Simulation summary

Ca2AgWO6 in P21/c by r2SCAN -> electron effective mass at 13° from c* 1.3 m_0, conduction-band effective mass along b 1.7 m_0, m_e* at 13° from a 2.3 m_0